Calculated properties

Nb8Cu2O21 (#12), Na(i) defect | r2SCAN, against HSE06's band edges | EC − ED 0.27 eV | deepest defect level measured from the nearest band edge 0.27 eV
Ga3InO6 (#2), F(i) defect | r2SCAN, against HSE06's band edges | EC − ED 1.98 eV | acceptor level above the VBM 1.78 eV | deepest defect level measured from the nearest band edge 1.78 eV